Computed values

## perovskite potassium magnesium fluoride
HSE06 results
calculated minimum direct energy gap: 9.91 eV

## Ba2 Li1 O6 Os1 (Fm3̄m)
r²SCAN results
shear modulus G: 46 GPa
E-modulus: 118 GPa

## Ba2 Cu5 Si4 (C2/m)
r²SCAN results
bulk elastic modulus: 69 GPa

## Ca1 Hf3 N4(0001) slab (P6₃/mmc)
r²SCAN results
remark: on (0001), O nearest to Ca, H to N
dissociation barrier of adsorbed H₂O (r2SCAN): 0.87 eV
r2SCAN transition-state energy for H₂O dissociation: -0.304 eV

## Hf3Zr2Ge3 (Cmcm), (001) surface
r²SCAN results
surface energy γ: 1.9 J m-2

## PbPr2Se4 (I-42d), (100) surface
the study of adsorption in HSE06 (starting from r2SCAN+rVV10's structures) results
E_ads(O) from HSE06: 1.25 eV
E_ads(S) from HSE06: 0.13 eV
HSE06 adsorption energy difference ΔE_O* − ΔE_S*: 1.12 eV

## alpha-PbO2-type GeO2 (Pbcn)
r2SCAN+rVV10 results
crystallographic density Dx: 6.38 g/cm³
signed distance to the hull of all other phases (positive above): 33 meV atom⁻¹
cohesive energy per atom: 5.12 eV/atom
lab value: GeO2 (phase not stated): density 4.25 g/cm³; GeO2 (rutile, P42/mnm): cohesive energy 340.9 kcal/mol

## Cd1 Hg1 S1 Te1 (R3m), start: HSE06
G0W0 from HSE06 results
smallest direct quasiparticle gap from G0W0 on top of HSE06: 0.50 eV
Eg^dir − Eg (HSE06+G0W0): 0.00 eV